r2SCAN with half a core hole run on amorphous InGaO_x (In/Ga = 2/1), O atom (neighbours Ga at 1.84 Å (which has 4 O), In at 2.06 Å (5 O), In at 2.10 Å (6 O)), quenched configuration 8, free of defects, after an energy-lowering rearrangement, broadening width 1 eV, measured ZnO peak used as the energy calibration standard (remark: such values missed their lab check; a learned potential made the glass) finished: photon energy at which the O K-edge absorption cross section first reaches 0.25 Mb = 531.75 eV, O K-edge XAS centroid (528–548 eV) = 538.98 eV, energy position of peak 1 of 2 in the O K-edge X-ray absorption near-edge structure = 534.0 eV, O K-edge XAS peak position (peak 2 of 2) = 538.0 eV
r2SCAN ΔSCF on r2SCAN+rVV10 geometries run on bare hexagonal La2O3(0001) surface, surface O atom (bonded to 4 La; 0.9 Å below the adsorbate-free surface's top heavy atom) beside reacted HBr (split into Br (on La) and H (on O)), adsorbed at a surface density of 0.83 × 10¹⁴ per cm² (remark: its lab check passed, but had no case like this; other products may be lower; a little less sure, as it converged slowly) finished: BE(O 1s) relative to E_vac of the surface prior to adsorption (single-line experimental calibration) = 532.97 eV
transition-state theory on HSE06-D3(BJ)//r2SCAN+rVV10 with a CCSD(T) cluster correction run on amorphous SiO2 with 4.1 Si-CH3 per nm², etch step (*O)2Si(CH3)2 + HF(g) + H2O(g) → (*O)2SiF(CH3) + CH4(g) + H2O(g) (HF replacing CH3, with H2O as the proton's relay), at the Si that starts bonded to O at 1.64, O at 1.65, C at 1.84 and C at 1.85 Å, whose 1.85 Å bond breaks, 1.45 nm² cell (remark: r2SCAN+rVV10 missed its lab check on barriers; may include the release of crowding strain; one patch of a glass that a learned potential made; one site of one small amorphous model) finished: base-10 logarithm of the first-order rate constant in s⁻¹ for reaction of the adsorbed reactant at 25 °C = -30.2, base-10 logarithm of the first-order rate constant in s⁻¹ for reaction of the adsorbed reactant at 250 °C = -12.9, base-10 logarithm of the first-order rate constant in s⁻¹ for reaction of the adsorbed reactant at 600 °C = -3.7
HSE06 run on near-interface V_As at the cation-terminated In0.5Ga0.5As(001)/Al2O3 interface, depth 7.9 Å into In0.5Ga0.5As from interface 1 (top cation-terminated In0.5Ga0.5As(001)/Al2O3 interface), bonded to 2 Ga and 2 In (remark: one site in one model; one charge is only metastable; this method missed its lab check) finished: ε_vert(+1→0) − E_VBM(In0.5Ga0.5As) = 1.17 eV, energy gained by relaxing the defect in charge state 0 from the geometry of charge state +1 = 0.41 eV, ε_vert(0→+1) − E_VBM(In0.5Ga0.5As) = 0.32 eV, energy gained by relaxing the defect in charge state +1 from the geometry of charge state 0 = 0.44 eV, configuration-coordinate difference ΔQ between the +1 and 0 charge states = 6.0 amu^½ Å
r²SCAN run on HfO2 (Pca21), Al on Hf's site next to Ti on Hf's site, in its lowest form at each charge (remark: the pair may not be bound; the supercell may bias an open shell's anisotropy; not checked against measurements) finished: lowest principal value of the defect elastic dipole, q = -3, Fermi energy at the valence-band maximum (expansion positive) = -1.3 eV, intermediate principal value of the force dipole tensor (elastic dipole, positive for dilation of the crystal) in the -3 charge state, EF at the valence band top = 2.7 eV, largest elastic dipole eigenvalue at charge -3, Fermi energy at the valence-band maximum (positive if the lattice expands) = 11.6 eV
r²SCAN run on a-InGaZnO (In:Ga:Zn = 1:4:1), O atom (bonded to 2 In and 1 Ga; to 2 In and 2 Ga without the defect; 3.56 Å from the defect) at an O vacancy holding two H (charge +2; as one H on metal and a hydroxyl; the missing O was bonded to 3 Ga; nearest metals Ga at 1.5 Å, Zn at 2.9 Å, Ga at 3.0 Å, Ga at 3.0 Å and Ga at 3.0 Å) (remark: not checked against measurements; a learned potential made the glass; includes a lasting rearrangement of the glass; without the cell's charged background, about 0.2 eV higher per unit of positive charge; with the core hole its sign may differ) finished: initial-state oxygen 1s core-electron binding energy minus its mean value in the film without defects = -0.26 eV, initial-state chemical shift of the O 1s XPS binding energy from the same atom's defect-free value = -0.09 eV
rev-vdW-DF2 run on hydroxylated α-Al2O3(0001) slab bearing 15.3 bridging OH per square nanometer of surface, band of the antisymmetric Ru-C stretch of CH bonded to two C and Ru (2 modes per cell) at the reacting site after the step O-H* + RuCp2 → O-Ru(C5H5)* + CpH, 1.4 nm² surface cell (remark: the product may have lower forms) finished: mean length of the bonds involved in the stretch = 2.113 Å
r²SCAN run on 4H-SiC (P63mc), As on Si's site next to interstitial N, 4H polytype, charge +1, C1 symmetry, local vibrational mode: the 3rd highest of 4 (remark: may lie within the host's longitudinal optical band) finished: squared amplitude of the normalized mass-weighted eigenvector on a C atom 1.35 Å from the defect N = 0.68, fraction of the mode's kinetic energy localized on the defect's N atom = 0.13, squared amplitude of the normalized mass-weighted eigenvector on a Si atom close to the defect = 0.11, squared amplitude of the normalized mass-weighted eigenvector on an As atom close to the defect = 0.02
HSE06 run on monoclinic ZrO2 (P21/c), Cl on O's site next to Y on Zr's site, charge -1, spin 1/2, on the O site with 3 Zr at a mean 2.09 Å, about C1 symmetry, nucleus: Zr with 7 O at 2.06 to 2.29 Å, 5.56 Å from the atom with the most spin (remark: hardly checked against measurements for such a metal; much of the isotropic part may be the PAW potential's error; the isotropic part is numerically unsure by about 3 MHz; the orbital term is left out, and may be large; the isotropic part lacks core polarization) finished: ⁹¹Zr hyperfine interaction tensor eigenvalue closest to zero = -4.93 MHz, intermediate-magnitude principal value of the ⁹¹Zr hyperfine tensor = -5.70 MHz, ⁹¹Zr principal hyperfine coupling constant of largest magnitude = -6.03 MHz
DD-PBE0 on HSE06 geometries run on hexagonal GaN, Li_Ga–P_N center, charge -1, spin 1/2, about C3v symmetry, nucleus: Ga with 4 N at 1.90 to 1.97 Å and 1 Li at 2.69 Å, 4.7 Å from the atom with the most spin, mean of 3 alike (remark: the isotropic part lacks core polarization) finished: isotropic hyperfine parameter a(⁶⁹Ga) = -0.47 MHz, dipolar hyperfine coupling T(⁶⁹Ga) (A∥ = A_iso + 2T) = 3.28 MHz
CCSD(T)//ωB97X-D3(BJ) run on gas-phase dissociative electron attachment e⁻ + Si(tBu)F3 → Si(tBu)F2 + F⁻ (remark: not checked against measurements) finished: thermochemical reaction threshold ΔE(0 K) = 3.72 eV
r2SCAN+rVV10 run on clean Rh(111) surface, surface Rh atom (bonded to H and 9 Rh, and to C of the adsorbate; 0.1 Å above the adsorbate-free surface's top heavy atom) beside the adsorbed product of the step AlMe3 → AlMe2* + Me*, adsorbed at a surface density of 1.01 × 10¹⁴ per cm² (remark: the product may have lower forms) finished: length of the Rh–H bond = 1.85 Å, shortest Rh–Rh bond length = 2.63 Å, upper end of the Rh–Rh bond-length range = 2.74 Å, distance from surface Rh to the bonded C atom of the adsorbate = 2.35 Å
r2SCAN+rVV10 run on molybdenum (100) surface, bare before adsorption, with 20.2 × 10¹⁴ H atoms/cm² adsorbed, 0.79 nm² supercell (remark: from a provisional projection; r2SCAN+rVV10's magnetism here may be an artefact) finished: ⟨ICOHP⟩ of intact Mo–Mo back bonds, before modification, surface Mo sites taking up 4 added H = -2.18 eV, bond-averaged ICOHP for intact back bonds from surface Mo with 4 added H to neighboring Mo, after modification = -1.63 eV
harmonic transition-state theory on r2SCAN+rVV10//rev-vdW-DF2 run on the reaction PF3* → PF2* + F* on Al-terminated Ni2Al3(10-11) (remark: the same calculation in rev-vdW-DF2 missed its lab check on barriers; no saddle, as the path falls straight to the products; further bonds break past the saddle) finished: log10 of the reverse rate constant in s⁻¹ at 300 °C, per site at unit coverages = 5.4, log10 γ at 300 °C, γ = reaction probability per gas-surface collision = 0.0
r2SCAN on r2SCAN+rVV10 geometries run on OH-terminated anatase TiO2(001) (4.7 terminal OH nm⁻²), surface O atom (bonded to H and Ti, and to Hf of the adsorbate; 0.5 Å above the adsorbate-free surface's top heavy atom) beside intact adsorbed HfCl4, adsorbed at a surface density of 0.78 × 10¹⁴ per cm² (remark: the real surface's full reconstruction is left out) finished: ground-state q_Bader(O) = -1.26 e, atoms-in-molecules (AIM) charge on O with the core vacancy present and its charge counted = -0.82 e
HSE06 run on Si vacancy with added 4 H near the interface of Si4O5N2 on Si(001), at a depth of 1.0 Å in the Si from interface 1 (remark: one site in one model; a metastable level; the defect moves or rebonds away from this site; this method missed its lab check) finished: +2/+1 trap level above the silicon valence band edge = 0.45 eV